crystal	space group	system	method	remark	result
CaVO2	#166	for T = 300 K	r2SCAN+U	-	grain-interior phonon thermal conductivity parallel to a at 100 nm grain size 20 W/m·K; lattice thermal conductivity along the b axis within a single 100 nm grain 20 W/m·K; κ_L ∥ c (within one 100 nm grain) 15 W/m·K
Ca2PtScO6	#14	-	r2SCAN meta-GGA	without LO-TO splitting	highest phonon wavenumber at q = 0 (without LO–TO splitting) 736 1/cm
Si2BAs	#122	-	r2SCAN meta-GGA	may be too low, without LO-TO splitting	largest phonon frequency in the Brillouin zone 755 1/cm
Nd3CuSnS7	#173	-	r2SCAN meta-GGA	-	main Raman peak position 345 1/cm; area percentage of the strongest Raman peak 46; scattering efficiency of the strongest Raman line 2600 ×10⁻⁹ per cm per sr; total Raman scattering efficiency 5700 ×10⁻⁹ per cm per sr; average electronic contribution to the dielectric constant 7.03
barium metavanadate	#14	-	r2SCAN meta-GGA	-	high-frequency dielectric constant 4.93; ionic permittivity 32.1; optical refractive index 2.22; birefringence 0.405; below-gap reflectance 0.144; high-frequency polarizability α_∞ 16.2 Å³ per formula unit
ilmenite-type calcium tin oxide	-	for T = 300 K	r2SCAN meta-GGA	-	grain-interior phonon thermal conductivity parallel to a at 100 nm grain size 7.6 W/m·K; lattice thermal conductivity along the b axis within a single 100 nm grain 7.6 W/m·K; κ_L ∥ c (within one 100 nm grain) 5.2 W/m·K
YNi4B	#191	-	r2SCAN meta-GGA	-	plasma frequency 3.6 eV; root-mean-square Fermi velocity 0.41 ×10⁶ m/s; logarithmic average phonon frequency ω_log 19 meV; λ-weighted rms phonon frequency √⟨ω²⟩ 27 meV; electron-phonon coupling constant λ times mean square phonon energy 160 meV²; phonon energy ħω where cumulative λ(ω) reaches λ/2 18 meV
Tm6ReO12	R-3	-	HSE06 hybrid DFT	-	high-frequency dielectric constant 4.17; optical refractive index 2.04; birefringence 0.059; below-gap reflectance 0.117; high-frequency polarizability α_∞ 29.8 Å³ per formula unit
LiScS2	R-3m	-	r2SCAN meta-GGA	-	strongest infrared line wavenumber 228 1/cm; absolute infrared intensity of the most intense band 2081 km/mol; total infrared intensity 2871 km/mol; highest infrared-active longitudinal optical mode frequency 404 1/cm
CaMg2SbAs	#156	conduction electrons	HSE06 with spin–orbit coupling	-	300 K Seebeck coefficient when doped to 1e+18 carriers per cubic centimeter -532 μV K⁻¹; 300 K Seebeck coefficient when doped to 1e+19 carriers per cubic centimeter -336 μV K⁻¹; 300 K Seebeck coefficient when doped to 1e+20 carriers per cubic centimeter -156 μV K⁻¹; 300 K Seebeck coefficient when doped to 1e+21 carriers per cubic centimeter -39 μV K⁻¹
BiFeSbO6	#147	for T = 600 K	r2SCAN+U	-	grain-interior phonon thermal conductivity parallel to a at 100 nm grain size 2.4 W/m·K; lattice thermal conductivity along the b axis within a single 100 nm grain 2.4 W/m·K; κ_L ∥ c (within one 100 nm grain) 2.0 W/m·K
6H hexagonal perovskite Ba3Cr2MoO9	-	-	HSE06 hybrid DFT	-	high-frequency dielectric constant 5.26; optical refractive index 2.29; birefringence 0.073; below-gap reflectance 0.154; high-frequency polarizability α_∞ 27.6 Å³ per formula unit
Tl4CdI6	#128	-	r2SCAN+rVV10	-	mass-specific isochoric heat capacity at 298 K 0.161 kJ/(kg K)
NaSmTe2	R-3m	holes	r2SCAN with spin–orbit coupling	The undoped crystal's own electrons and holes change the coefficient by 10 μV/K or more up to 10¹⁸ per cm³ at 900 K, and the second set's often at heavier doping and lower temperature too. Those values hang on the gap, and on giving electrons and holes the same relaxation time. r2SCAN usually makes a gap too narrow. In the DFT code and without spin-orbit coupling, HSE06 gives these bands a gap of 1.72 eV	300 K Seebeck coefficient when doped to 1e+18 carriers per cubic centimeter 413 μV K⁻¹; 300 K Seebeck coefficient when doped to 1e+19 carriers per cubic centimeter 229 μV K⁻¹; 300 K Seebeck coefficient when doped to 1e+20 carriers per cubic centimeter 111 μV K⁻¹; 300 K Seebeck coefficient when doped to 1e+21 carriers per cubic centimeter 27 μV K⁻¹
Cu2CoCrO4	#164	-	r2SCAN+U	-	root-mean-square displacement of copper along the c axis at 298 K 0.056 Å; root-mean-square displacement of copper perpendicular to the c axis at 298 K 0.106 Å; root-mean-square displacement of cobalt along the c axis at 298 K 0.053 Å; root-mean-square displacement of cobalt perpendicular to the c axis at 298 K 0.052 Å; root-mean-square displacement of chromium along the c axis at 298 K 0.059 Å; root-mean-square displacement of chromium perpendicular to the c axis at 298 K 0.056 Å
lithium erbium tetraphosphate	#15	for T = 600 K	r2SCAN meta-GGA	-	median mean free path of heat-carrying phonons 8.8 nm; median speed of heat-carrying phonons 2.9 km s⁻¹; median relaxation time τ of the heat carriers 2.9 ps